Relaxed structures from a DFT study of these cases:
- F on N's site with added H near the interface of Si3N4 on the polar faces of GaN
- F on N's site near the interface of Si3N4 on the polar faces of GaN

They can include metastable forms and reference structures, such as a clean host or a free molecule. Learned potentials proposed many of the starting structures, and made any amorphous part.

A periodic cell (FGa75H21N145Si50, charge +2), relaxed in r2SCAN:
292
Lattice="11.4786 0 0 -0.4415 11.4701 0 -0.2932 -0.2245 23.9293" pbc="T T T"
H 7.232 10.334 0.019
N 10.159 1.235 0.441
N 0.032 6.627 0.544
N 9.185 4.401 0.683
N 1.682 0.435 0.848
N 6.993 1.97 0.806
N 3.837 2.716 0.835
N 0.759 3.566 0.833
N 6.133 4.981 0.758
N 2.158 8.857 0.821
N 10.534 9.635 0.774
N 4.301 11.098 0.78
N 3.05 5.774 0.888
N 8.309 7.351 0.923
N 5.264 8.082 0.908
N 7.417 10.416 1.009
Ga 8.744 2.499 1.23
Ga 0.397 1.683 1.343
Ga 1.773 7.03 1.348
Ga 10.142 7.837 1.328
Ga 9.236 10.983 1.293
Ga 6.523 0.281 1.432
Ga 3.37 0.909 1.437
Ga 5.686 3.173 1.388
Ga 2.573 4.073 1.45
Ga 10.949 4.874 1.406
Ga 7.85 5.553 1.443
Ga 4.755 6.243 1.365
Ga 0.831 10.186 1.366
Ga 7.024 8.626 1.515
Ga 3.899 9.355 1.454
N 0.353 1.741 3.33
N 8.795 2.505 3.264
N 10.965 4.832 3.334
N 1.689 7.091 3.348
N 10.105 7.848 3.303
N 9.219 10.937 3.288
N 6.53 0.197 3.397
N 3.471 0.949 3.4
N 5.65 3.261 3.363
N 2.565 3.999 3.403
N 7.873 5.549 3.374
N 4.811 6.306 3.392
N 3.901 9.368 3.413
N 0.812 10.123 3.353
N 7.007 8.615 3.461
Ga 5.23 8.083 3.803
Ga 7.016 2 3.937
Ga 3.005 5.799 3.949
Ga 1.676 0.454 3.97
Ga 10.091 1.241 3.976
Ga 3.898 2.736 4.012
Ga 0.795 3.506 3.983
Ga 9.214 4.262 3.97
Ga 6.113 5.016 3.998
Ga -0.057 6.596 4.002
Ga 8.363 7.322 3.989
Ga 2.101 8.858 3.999
Ga 10.526 9.648 3.957
Ga 7.462 10.446 3.978
Ga 4.344 11.175 4.033
N 10.092 1.23 5.945
N 7.012 1.978 5.919
N 0.799 3.508 5.943
N 9.21 4.277 5.926
N 6.125 5.027 5.948
N 3.01 5.807 5.93
N 8.348 7.332 5.94
N 10.515 9.643 5.926
N 7.453 10.427 5.94
N 1.686 0.455 5.953
N 3.903 2.753 5.97
N -0.06 6.576 5.954
F 5.233 8.104 5.963
N 2.117 8.867 5.956
N 4.349 11.168 5.984
Ga 6.564 0.218 6.613
Ga 3.427 0.997 6.624
Ga 0.375 1.733 6.625
Ga 8.766 2.494 6.587
Ga 5.683 3.206 6.595
Ga 2.546 3.998 6.602
Ga 10.974 4.782 6.594
Ga 7.895 5.54 6.577
Ga 1.701 7.078 6.608
Ga 10.137 7.868 6.605
Ga 7.248 8.695 6.646
Ga 0.771 10.165 6.624
Ga 9.238 10.939 6.613
Ga 4.719 6.044 6.675
Ga 3.706 9.549 6.691
N 8.758 2.494 8.534
N 5.667 3.236 8.538
N 10.993 4.787 8.538
N 7.879 5.562 8.501
N 4.788 6.285 8.54
N 1.716 7.087 8.536
N 10.106 7.902 8.545
N 6.994 8.624 8.509
N 3.891 9.355 8.547
N 6.547 0.193 8.56
N 3.446 0.963 8.57
N 0.388 1.724 8.591
N 2.577 4.018 8.553
N 0.815 10.142 8.585
N 9.211 10.905 8.565
Ga 9.211 4.292 9.14
Ga 8.347 7.335 9.146
Ga 5.233 8.079 9.144
Ga 10.087 1.228 9.208
Ga 6.998 1.982 9.203
Ga 3.896 2.749 9.232
Ga 6.146 5 9.187
Ga 2.99 5.792 9.228
Ga -0.06 6.592 9.152
Ga 7.447 10.416 9.218
Ga 4.324 11.159 9.207
Ga 1.702 0.44 9.293
Ga 0.829 3.508 9.255
Ga 2.112 8.85 9.254
Ga 10.543 9.68 9.304
N 8.343 7.375 11.04
N 10.061 1.238 11.137
N 9.198 4.339 11.054
N 6.141 4.98 11.116
N -0.059 6.631 11.06
N 5.245 8.043 11.061
N 4.278 11.088 11.121
N 6.993 1.96 11.157
N 3.896 2.751 11.173
N 0.829 3.523 11.24
N 3.006 5.798 11.151
N 2.148 8.828 11.186
N 7.428 10.392 11.163
N 1.712 0.419 11.256
N 10.552 9.74 11.318
Ga 6.476 0.158 11.735
Ga 8.776 2.563 11.71
Ga 10.961 4.863 11.67
Ga 7.873 5.618 11.736
Ga 4.797 6.248 11.721
Ga 10.095 7.895 11.747
Ga 6.998 8.584 11.716
Ga 5.665 3.208 11.798
Ga 1.673 7.045 11.835
Ga 3.934 9.278 11.772
Ga 3.477 0.958 11.881
Ga 0.35 1.704 11.861
Ga 2.604 4.043 11.942
Ga 9.128 11 11.898
Ga 0.93 10.101 12.031
H 3.695 1.095 13.446
H 0.215 1.501 13.393
N 6.107 0.001 13.559
N 8.95 2.947 13.554
N 10.797 5.195 13.591
N 8.085 5.771 13.639
N 5.018 6.098 13.604
N 10.001 7.815 13.634
N 6.986 8.276 13.593
N 1.405 7.12 13.744
N 4.065 8.678 13.741
N 2.958 4.272 13.803
N 9.037 -0.019 13.931
N 5.587 3.126 13.871
H -0.012 4.529 14.017
N 1.569 9.808 13.956
H 6.559 3.38 14.089
Si 9.154 4.568 14.094
H 4.268 9.613 14.133
Si 8.405 7.416 14.159
Si 5.501 7.604 14.205
Si -0.215 6.831 14.276
Si 4.562 4.644 14.367
H 0.456 2.65 14.462
Si 2.386 8.329 14.49
H 9.335 10.957 14.489
Si 5.626 1.328 14.607
Si 6.97 11.162 14.626
Si 8.85 1.709 14.718
N 0.557 3.398 15.152
N 7.276 1.363 15.292
Si 2.181 3.899 15.275
Si 0.899 10.593 15.253
N 1.528 0.8 15.504
N 10.674 10.638 15.675
N 3.378 2.732 15.849
N 9.208 4.318 15.757
N 4.667 0.455 15.909
N 10.109 1.829 15.91
N 5.699 7.641 15.91
N 8.473 7.852 15.86
N 6.595 10.162 15.93
N -0.383 6.782 16.019
N 4.718 4.827 16.092
Si 10.622 3.453 16.181
N 2.811 8.036 16.17
Si -0.094 0.796 16.286
Si 3.027 1.171 16.282
H 9.043 5.104 16.373
N 1.96 5.25 16.399
Si 7.044 8.578 16.451
Si 9.809 7.577 16.904
Si 4.38 7.92 16.907
N 1.293 10.018 16.892
Si 5.278 10.854 16.926
Si 4.546 3.334 16.988
H 6.44 2.062 17.08
Si 3.453 5.387 17.207
Si 0.508 5.745 17.159
Si -0.36 10.186 17.297
N 4.253 9.57 17.534
N 11.082 4.202 17.62
Si 2.515 9.163 17.606
N 5.704 2.355 17.728
H 6.812 6.036 17.843
N 2.598 1.343 17.929
N 10.307 8.906 17.943
N -0.138 0.305 18.005
N 9.4 6.425 18.092
N 4.068 6.691 18.106
N 6.861 0.109 18.177
N 3.502 3.995 18.203
N 7.091 8.756 18.16
H 2.048 0.603 18.338
H 8.751 2.13 18.645
N 0.61 6.74 18.594
Si 7.93 5.981 18.798
Si 2.673 2.723 18.936
Si 7.379 10.349 18.886
N 9.647 2.195 19.122
Si 10.068 3.876 19.057
Si 5.924 1.262 19.156
N 8.36 4.416 19.339
N 2.113 8.844 19.34
Si 10.366 0.674 19.415
Si 10.569 6.503 19.375
N 8.985 10.661 19.509
Si 10.117 9.287 19.647
Si 6.505 8.113 19.723
Si 4.28 6.269 19.829
Si 1.611 7.262 19.943
N 4.984 -0.076 19.96
N 1.298 3.019 19.966
N 3.809 2.295 20.129
N 10.931 4.97 20.084
N 5.434 4.895 20.179
N 2.569 5.852 20.278
N 7.502 6.85 20.254
N 9.904 7.763 20.324
N 4.898 7.914 20.28
N 6.644 9.743 20.324
N 6.402 2.462 20.378
Si 7.118 4.026 20.433
N 2.147 0.31 20.512
Si 1.131 4.648 20.61
N -0.024 9.879 20.606
Si 1.72 10.056 20.586
Si 3.779 0.734 20.794
Si 4.898 3.359 20.754
Si 4.785 9.723 20.806
N 10.992 0.93 21.135
Si 1.133 1.59 21.05
H -0.385 10.692 21.121
Si 8.696 7.366 21.47
H 0.169 8.231 21.526
N 0.711 7.366 21.57
N 3.141 9.866 21.686
Si 7.266 10.082 21.918
N 8.367 0.276 22.146
N 7.366 4.295 22.176
N 0.782 4.826 22.326
N 8.207 8.733 22.34
H 7.556 0.829 22.448
N 4.518 3.634 22.417
N 9.549 6.022 22.371
N 5.536 10.134 22.418
N 4.08 0.935 22.476
Si 9.805 1.255 22.478
N 1.674 2.292 22.541
N 10.121 3.03 22.52
H 5.496 6.127 22.573
Si -0.16 6.233 22.635
Si 8.973 4.393 22.827
Si 5.791 4.722 22.923
Si 4.054 10.823 22.947
Si 3.426 2.403 23.035
Si 0.381 3.348 23.034
H 1.919 8.629 23.726
H 10.165 9.392 23.681
H 7.97 7.282 23.838
H 5.012 7.921 23.815

A periodic cell (FGa75H21N145Si50), relaxed in r2SCAN:
292
Lattice="11.4786 0 0 -0.4415 11.4701 0 -0.2932 -0.2245 23.9293" pbc="T T T"
H 7.256 10.179 0.051
N 10.157 1.21 0.437
N 0.024 6.619 0.535
N 9.18 4.389 0.673
N 6.141 4.946 0.734
N 1.686 0.415 0.83
N 7 1.928 0.782
N 3.839 2.694 0.825
N 0.753 3.547 0.822
N 3.03 5.754 0.801
N 2.183 8.848 0.85
N 10.543 9.62 0.782
N 4.301 11.058 0.79
N 8.287 7.354 0.944
N 5.262 8.053 0.898
N 7.413 10.351 1.035
Ga 8.738 2.481 1.241
Ga 0.402 1.661 1.346
Ga 4.736 6.219 1.346
Ga 1.783 7.016 1.343
Ga 10.125 7.827 1.343
Ga 9.226 10.948 1.312
Ga 6.534 0.239 1.441
Ga 3.373 0.882 1.445
Ga 5.697 3.14 1.385
Ga 2.577 4.069 1.436
Ga 10.948 4.861 1.406
Ga 7.842 5.548 1.442
Ga 0.847 10.168 1.385
Ga 3.936 9.305 1.545
Ga 6.963 8.575 1.641
N 0.355 1.727 3.323
N 8.797 2.494 3.26
N 5.661 3.212 3.341
N 10.968 4.825 3.327
N 4.796 6.203 3.276
N 1.693 7.081 3.332
N 10.102 7.84 3.31
N 9.218 10.923 3.294
N 6.537 0.168 3.404
N 3.475 0.924 3.394
N 2.558 3.969 3.372
N 7.881 5.538 3.364
N 0.821 10.112 3.363
N 6.95 8.569 3.55
N 3.947 9.304 3.478
Ga 3.012 5.77 3.94
Ga 1.683 0.445 3.979
Ga 10.093 1.23 3.977
Ga 7.017 1.971 3.952
Ga 3.902 2.72 4
Ga 0.8 3.497 3.982
Ga 9.213 4.259 3.969
Ga 6.106 4.983 3.976
Ga -0.047 6.595 3.999
Ga 8.347 7.32 4.013
Ga 2.135 8.848 4.01
Ga 10.533 9.64 3.966
Ga 7.454 10.403 4.014
Ga 4.346 11.134 4.058
Ga 5.181 7.881 4.213
N 10.12 1.273 5.943
N 7.018 1.99 5.924
N 0.813 3.526 5.939
N 9.225 4.295 5.922
N 6.143 4.994 5.917
N 2.989 5.792 5.902
N -0.044 6.594 5.949
N 10.534 9.661 5.934
N 1.683 0.479 5.959
N 3.898 2.791 5.951
N 8.379 7.35 5.962
N 2.119 8.899 5.969
N 7.549 10.504 5.961
N 4.308 11.285 5.999
Ga 4.813 6.393 6.353
F 5.466 9.024 6.354
Ga 7.876 5.554 6.549
Ga 6.568 0.225 6.6
Ga 3.42 1.06 6.618
Ga 0.39 1.769 6.62
Ga 8.767 2.515 6.574
Ga 5.677 3.251 6.573
Ga 2.577 4.053 6.584
Ga 10.989 4.801 6.578
Ga 1.739 7.087 6.58
Ga 10.158 7.88 6.603
Ga 0.786 10.183 6.623
Ga 9.282 10.987 6.613
Ga 7.312 8.754 6.673
Ga 3.702 9.626 6.709
N 4.811 6.355 8.41
N 8.769 2.517 8.53
N 5.672 3.264 8.527
N 2.59 4.053 8.544
N 11.002 4.812 8.533
N 7.895 5.588 8.486
N 1.729 7.118 8.521
N 6.557 0.214 8.563
N 3.446 1.006 8.577
N 0.402 1.759 8.596
N 10.133 7.926 8.552
N 7.06 8.658 8.556
N 3.87 9.41 8.586
N 0.823 10.178 8.595
N 9.239 10.942 8.575
Ga 9.213 4.319 9.118
Ga 6.12 5.068 9.095
Ga 3.057 5.843 9.143
Ga -0.032 6.614 9.134
Ga 8.37 7.354 9.142
Ga 5.251 8.114 9.084
Ga 10.102 1.261 9.2
Ga 7 2.011 9.178
Ga 3.905 2.789 9.211
Ga 0.85 3.546 9.236
Ga 2.12 8.877 9.245
Ga 7.469 10.445 9.213
Ga 4.326 11.196 9.2
Ga 1.714 0.473 9.289
Ga 10.556 9.704 9.295
N 9.207 4.357 11.042
N 8.364 7.391 11.045
N 5.259 8.073 11.035
N 10.075 1.263 11.138
N 7.001 1.984 11.147
N 6.146 5.015 11.064
N 3.026 5.828 11.106
N -0.046 6.652 11.052
N 4.286 11.123 11.123
N 3.905 2.781 11.165
N 0.84 3.55 11.232
N 2.151 8.851 11.188
N 7.444 10.42 11.168
N 1.729 0.449 11.272
N 10.565 9.762 11.324
Ga 10.968 4.885 11.647
Ga 6.488 0.182 11.719
Ga 8.782 2.583 11.692
Ga 7.874 5.635 11.705
Ga 4.811 6.277 11.681
Ga 10.109 7.914 11.737
Ga 7.008 8.604 11.691
Ga 3.946 9.3 11.736
Ga 5.678 3.249 11.755
Ga 1.691 7.06 11.808
Ga 3.499 0.994 11.869
Ga 0.363 1.737 11.853
Ga 2.617 4.083 11.906
Ga 9.141 11.022 11.882
Ga 0.94 10.124 12.02
H 3.784 1.147 13.45
H 0.216 1.535 13.387
N 6.109 -0.003 13.544
N 8.951 2.957 13.545
N 10.799 5.206 13.578
N 8.085 5.78 13.623
N 5.02 6.109 13.581
N 10.006 7.826 13.63
N 6.989 8.287 13.58
N 1.41 7.128 13.73
N 4.067 8.685 13.729
N 5.588 3.146 13.849
N 2.958 4.284 13.784
N 9.032 -0.002 13.932
H -0.011 4.539 13.995
N 1.574 9.817 13.957
H 6.559 3.392 14.077
Si 9.155 4.579 14.075
Si 8.406 7.424 14.14
H 4.272 9.622 14.113
Si 5.502 7.614 14.183
Si 4.565 4.655 14.341
Si -0.209 6.839 14.261
H 0.452 2.658 14.439
Si 2.392 8.336 14.472
H 9.329 10.971 14.485
Si 5.596 1.331 14.565
Si 6.964 11.176 14.616
Si 8.837 1.72 14.706
N 0.556 3.4 15.137
N 7.257 1.377 15.272
Si 2.18 3.905 15.252
Si 0.895 10.591 15.252
N 1.518 0.799 15.498
N 9.211 4.329 15.74
N 10.669 10.636 15.674
N 3.37 2.73 15.829
N 8.471 7.855 15.849
N 4.656 0.449 15.893
N 10.101 1.834 15.902
N 5.697 7.644 15.894
N 6.593 10.169 15.92
N -0.382 6.785 16.01
N 4.712 4.826 16.074
Si 10.621 3.457 16.162
N 2.809 8.035 16.159
Si -0.104 0.797 16.278
Si 3.021 1.169 16.266
H 9.052 5.114 16.358
N 1.956 5.25 16.387
Si 7.041 8.582 16.436
Si 9.807 7.577 16.892
Si 4.378 7.918 16.892
N 1.289 10.018 16.892
Si 5.271 10.855 16.911
Si 4.541 3.331 16.966
H 6.426 2.049 17.057
Si 0.504 5.744 17.147
Si 3.451 5.383 17.193
Si -0.364 10.188 17.296
N 4.25 9.567 17.522
N 11.079 4.199 17.604
Si 2.513 9.157 17.597
N 5.694 2.347 17.708
H 6.812 6.035 17.826
N 2.594 1.34 17.914
N 10.303 8.905 17.937
N -0.144 0.306 17.999
N 9.398 6.424 18.08
N 4.067 6.686 18.092
N 7.085 8.756 18.148
N 6.852 0.107 18.167
N 3.498 3.987 18.185
H 2.054 0.596 18.328
H 8.741 2.124 18.648
N 0.605 6.736 18.584
Si 7.926 5.978 18.784
Si 2.675 2.715 18.926
Si 7.369 10.348 18.88
Si 10.062 3.872 19.039
Si 5.907 1.257 19.143
N 9.644 2.192 19.112
N 8.354 4.41 19.317
N 2.11 8.834 19.33
Si 10.361 0.671 19.414
Si 10.566 6.499 19.368
N 8.978 10.659 19.5
Si 10.108 9.281 19.642
Si 6.503 8.11 19.715
Si 4.279 6.26 19.817
N 4.977 -0.089 19.948
Si 1.607 7.252 19.937
N 1.301 3.01 19.955
N 3.819 2.274 20.107
N 10.927 4.961 20.066
N 5.429 4.882 20.154
N 7.498 6.843 20.24
N 2.567 5.843 20.263
N 9.894 7.756 20.315
N 4.895 7.906 20.267
N 6.641 9.737 20.318
N 6.403 2.454 20.355
Si 7.119 4.016 20.419
N 2.143 0.3 20.499
Si 1.123 4.636 20.604
N -0.029 9.871 20.595
Si 1.717 10.045 20.58
Si 4.898 3.347 20.742
Si 3.777 0.717 20.793
Si 4.779 9.716 20.803
Si 1.13 1.58 21.045
N 10.988 0.918 21.128
H -0.387 10.687 21.109
Si 8.69 7.352 21.47
H 0.164 8.215 21.516
N 0.702 7.349 21.555
N 3.133 9.853 21.675
Si 7.254 10.076 21.922
N 8.36 0.263 22.15
N 7.369 4.278 22.154
N 0.767 4.81 22.311
N 8.196 8.723 22.325
N 4.518 3.612 22.398
N 9.544 6.007 22.356
N 5.525 10.122 22.406
H 7.567 0.797 22.528
N 4.075 0.911 22.471
Si 9.801 1.238 22.495
N 1.675 2.283 22.527
N 10.118 3.012 22.51
H 5.498 6.096 22.549
Si -0.166 6.221 22.642
Si 8.969 4.376 22.826
Si 5.794 4.696 22.921
Si 3.429 2.383 23.036
Si 0.377 3.333 23.031
Si 4.045 10.797 22.965
H 10.185 9.382 23.689
H 5.033 7.94 23.813
H 1.976 8.641 23.759
H 7.918 7.326 23.869

A periodic cell (FGa75H21N145Si50), relaxed in r2SCAN:
292
Lattice="11.4786 0 0 -0.4415 11.4701 0 -0.2932 -0.2245 23.9293" pbc="T T T"
H 7.234 10.344 0.003
N 10.16 1.233 0.441
N 0.036 6.628 0.543
N 9.189 4.401 0.679
N 6.141 4.975 0.747
N 4.303 11.118 0.749
N 1.678 0.439 0.826
N 6.996 1.963 0.787
N 3.84 2.723 0.827
N 0.767 3.568 0.833
N 3.05 5.778 0.837
N 2.135 8.855 0.782
N 10.525 9.638 0.774
N 8.313 7.347 0.911
N 5.261 8.081 0.865
N 7.414 10.413 0.994
Ga 8.739 2.497 1.248
Ga 10.142 7.839 1.345
Ga 9.226 10.977 1.318
Ga 6.526 0.277 1.445
Ga 3.363 0.914 1.438
Ga 0.398 1.685 1.358
Ga 5.695 3.168 1.399
Ga 10.954 4.874 1.417
Ga 4.751 6.242 1.364
Ga 1.787 7.032 1.366
Ga 3.883 9.362 1.389
Ga 0.826 10.191 1.368
Ga 2.585 4.093 1.465
Ga 7.853 5.554 1.453
Ga 7.017 8.619 1.506
N 0.348 1.748 3.335
N 8.795 2.497 3.264
N 10.976 4.833 3.335
N 4.829 6.296 3.342
N 10.112 7.842 3.302
N 3.871 9.405 3.297
N 0.796 10.134 3.342
N 9.2 10.929 3.297
N 6.528 0.186 3.396
N 3.46 0.963 3.39
N 5.659 3.253 3.357
N 2.579 4.02 3.408
N 7.888 5.539 3.367
N 1.712 7.096 3.355
N 7.005 8.599 3.431
Ga 5.204 8.101 3.775
Ga 1.67 0.456 3.98
Ga 10.085 1.227 3.994
Ga 7.014 1.985 3.961
Ga 3.904 2.743 4.021
Ga 0.812 3.514 4
Ga 9.223 4.256 3.979
Ga 6.123 5.017 4.013
Ga 3.048 5.818 4.016
Ga -0.039 6.602 4.017
Ga 8.364 7.316 4.024
Ga 2.105 8.882 4.007
Ga 10.517 9.645 3.97
Ga 7.439 10.408 4.029
Ga 4.328 11.166 4.015
F 4.357 8.187 5.492
N 7.012 1.937 5.93
N 9.249 4.235 5.927
N 6.172 4.967 5.943
N 8.427 7.288 5.946
N 10.481 9.643 5.926
N 1.672 0.468 5.955
N 10.083 1.189 5.956
N 3.911 2.752 5.97
N 0.84 3.515 5.954
N 3.128 5.839 5.978
N -0.02 6.568 5.961
N 1.999 8.923 5.969
N 7.394 10.305 5.971
N 4.314 11.179 5.97
Ga 6.557 0.151 6.598
Ga 3.421 1.005 6.615
Ga 0.368 1.74 6.62
Ga 8.765 2.465 6.584
Ga 5.69 3.212 6.59
Ga 2.615 4.061 6.601
Ga 11.003 4.782 6.588
Ga 7.929 5.52 6.554
Ga 4.993 6.368 6.633
Ga 1.754 7.085 6.59
Ga 10.135 7.861 6.601
Ga 6.904 8.397 6.602
Ga 0.714 10.186 6.629
Ga 9.152 10.867 6.609
Ga 3.654 9.55 6.668
N 8.765 2.486 8.537
N 5.678 3.225 8.543
N 11.005 4.784 8.541
N 7.898 5.552 8.496
N 1.734 7.086 8.535
N 3.891 9.351 8.54
N 6.548 0.179 8.559
N 3.448 0.962 8.57
N 0.392 1.727 8.594
N 2.589 4.015 8.559
N 4.807 6.274 8.582
N 10.13 7.897 8.553
N 7.032 8.62 8.57
N 0.811 10.153 8.599
N 9.215 10.904 8.57
Ga 9.219 4.289 9.127
Ga -0.038 6.593 9.137
Ga 8.358 7.34 9.13
Ga 5.264 8.073 9.135
Ga 10.092 1.218 9.193
Ga 7.001 1.965 9.186
Ga 3.907 2.749 9.217
Ga 0.845 3.511 9.239
Ga 6.152 5.001 9.165
Ga 3.03 5.796 9.197
Ga 2.12 8.85 9.236
Ga 7.452 10.384 9.194
Ga 4.327 11.147 9.187
Ga 1.707 0.445 9.287
Ga 10.541 9.674 9.291
N 8.361 7.364 11.046
N 10.073 1.236 11.135
N 9.211 4.332 11.052
N 6.156 4.975 11.115
N 3.014 5.797 11.145
N -0.046 6.629 11.058
N 5.25 8.049 11.076
N 4.282 11.089 11.114
N 7.002 1.953 11.155
N 3.906 2.751 11.171
N 0.839 3.522 11.238
N 2.152 8.83 11.183
N 7.438 10.393 11.166
N 1.724 0.425 11.267
N 10.56 9.738 11.322
Ga 6.485 0.15 11.718
Ga 8.784 2.557 11.697
Ga 10.972 4.862 11.652
Ga 7.885 5.613 11.721
Ga 4.808 6.248 11.697
Ga 10.104 7.89 11.735
Ga 7.01 8.581 11.695
Ga 5.678 3.21 11.775
Ga 1.686 7.042 11.819
Ga 3.94 9.278 11.755
Ga 3.495 0.962 11.867
Ga 0.357 1.709 11.853
Ga 2.613 4.049 11.921
Ga 9.134 10.996 11.872
Ga 0.933 10.102 12.012
H 3.761 1.113 13.446
H 0.214 1.519 13.39
N 6.108 -0.009 13.548
N 8.955 2.944 13.55
N 10.804 5.194 13.586
N 8.091 5.769 13.638
N 5.022 6.098 13.595
N 10.009 7.814 13.632
N 6.994 8.275 13.589
N 1.412 7.12 13.741
N 4.068 8.676 13.743
N 2.96 4.269 13.795
N 9.034 -0.013 13.935
N 5.588 3.128 13.865
H -0.004 4.529 14.003
N 1.576 9.808 13.957
H 6.56 3.378 14.085
Si 9.161 4.566 14.083
Si 8.411 7.413 14.146
H 4.272 9.613 14.127
Si 5.506 7.604 14.19
Si 4.566 4.645 14.35
Si -0.208 6.83 14.265
H 0.456 2.652 14.45
Si 2.393 8.33 14.48
H 9.331 10.958 14.484
Si 5.608 1.324 14.576
Si 6.967 11.166 14.615
Si 8.845 1.707 14.71
N 0.561 3.391 15.151
Si 0.904 10.591 15.25
N 7.265 1.366 15.278
Si 2.184 3.899 15.262
N 1.529 0.798 15.5
N 9.214 4.319 15.75
N 10.679 10.636 15.676
N 3.377 2.731 15.843
N 4.663 0.45 15.902
N 10.106 1.829 15.909
N 5.703 7.64 15.902
N 8.479 7.853 15.854
N 6.597 10.165 15.923
N -0.377 6.783 16.015
N 4.718 4.827 16.081
Si 10.624 3.452 16.173
N 2.813 8.035 16.168
Si -0.093 0.797 16.278
Si 3.028 1.17 16.274
H 9.055 5.111 16.359
N 1.962 5.25 16.391
Si 7.047 8.579 16.437
Si 9.815 7.579 16.895
Si 4.385 7.921 16.897
N 1.299 10.023 16.893
Si 5.28 10.856 16.914
Si 4.547 3.336 16.975
H 6.433 2.057 17.054
Si 3.457 5.39 17.194
Si 0.511 5.746 17.151
Si -0.353 10.191 17.296
N 4.258 9.569 17.528
N 11.085 4.202 17.612
Si 2.521 9.16 17.599
N 5.707 2.356 17.711
H 6.82 6.04 17.831
N 2.595 1.349 17.921
N 10.314 8.909 17.939
N -0.135 0.309 18.001
N 9.407 6.429 18.086
N 4.073 6.692 18.097
N 7.097 8.759 18.149
N 6.867 0.113 18.166
N 3.504 3.999 18.191
H 2.046 0.61 18.333
H 8.757 2.131 18.639
N 0.616 6.74 18.588
Si 7.936 5.984 18.789
Si 2.674 2.73 18.925
Si 7.384 10.353 18.874
Si 10.072 3.879 19.048
Si 5.927 1.269 19.14
N 9.652 2.197 19.118
N 8.364 4.418 19.328
N 2.117 8.844 19.334
Si 10.372 0.677 19.416
Si 10.576 6.505 19.369
N 8.989 10.664 19.501
Si 10.121 9.289 19.642
Si 6.512 8.118 19.715
Si 4.286 6.271 19.82
N 4.985 -0.068 19.938
Si 1.615 7.263 19.941
N 1.302 3.024 19.958
N 3.817 2.302 20.107
N 10.934 4.971 20.075
N 5.44 4.897 20.159
N 7.509 6.854 20.243
N 2.576 5.855 20.272
N 9.911 7.764 20.316
N 4.904 7.918 20.269
N 6.649 9.749 20.31
N 6.407 2.467 20.36
Si 7.126 4.028 20.427
N 2.149 0.318 20.499
Si 1.131 4.649 20.61
N -0.018 9.883 20.596
Si 1.727 10.062 20.577
Si 4.903 3.365 20.743
Si 3.782 0.743 20.777
Si 4.79 9.734 20.793
Si 1.136 1.595 21.048
N 10.997 0.931 21.133
H -0.378 10.696 21.113
Si 8.703 7.367 21.465
H 0.174 8.23 21.521
N 0.715 7.366 21.565
N 3.149 9.88 21.667
Si 7.271 10.091 21.908
N 8.373 0.281 22.14
N 7.376 4.293 22.165
N 0.78 4.827 22.319
N 8.213 8.742 22.315
N 4.524 3.641 22.401
N 9.554 6.022 22.361
N 5.54 10.151 22.395
H 7.571 0.82 22.491
N 4.087 0.952 22.451
Si 9.811 1.255 22.496
N 1.683 2.301 22.53
N 10.131 3.03 22.516
H 5.514 6.118 22.555
Si -0.154 6.235 22.649
Si 8.979 4.39 22.832
Si 5.801 4.717 22.927
Si 4.063 10.845 22.935
Si 3.433 2.412 23.034
Si 0.388 3.35 23.04
H 1.858 8.605 23.688
H 10.148 9.396 23.683
H 7.98 7.261 23.827
H 5.023 7.897 23.773
